Calculated properties

Crystal & Symmetry & Theory & Result \\
\hline
Al$_3$CoCu$_2$Hf$_3$ & P$\bar{6}$2m & r2SCAN & avg. Bader charge (Hf) 1.48 e; avg. Bader charge (Co) -3.36 e; avg. Bader charge (Cu) -2.33 e; avg. Bader charge (Al) 1.20 e \\
Co2PuBr8 & C2/m & r2SCAN+U+rVV10 & avg. Bader charge (Co) 1.06 e; avg. Bader charge (Pu) 2.05 e; avg. Bader charge (Br) -0.52 e \\